| Compound | Space group | Case | Functional | Shortest bond length of Al at the dislocation core in the -1 charge state [angstrom] | Löwdin charge on Al at the dislocation core in charge state -1 [e] | Distance of the lowest-energy site from the dislocation core centre, charge state -1 [angstrom] | Excess Voronoi volume of its most stable site in the clean dislocation core, for charge state -1 [%] |
|---|---|---|---|---|---|---|---|
| elemental silicon (Si) | Fd-3m, #227 | Al replacing Si at a full screw dislocation, Burgers vector 1/2⟨110⟩, line along ⟨110⟩, core structure: glide set, reconstructed with a double period, one defect per 15.4 Å of line | DFT-r2SCAN | 2.39 | 0.05 | 0.9 | 4.7 |